First-principles data

r2SCAN+rVV10 predicts that the reaction H2S(g) → SH* + H* (dissociative adsorption) at two atoms of one trimer (bare As and bare As) on clean InAs(111)B-2×2 (1.92 nm² cell) (remark: other bonds change too) has a length of the new S-As bond in the product of 2.29 Å and a length of the new H-As bond in the product of 1.51 Å.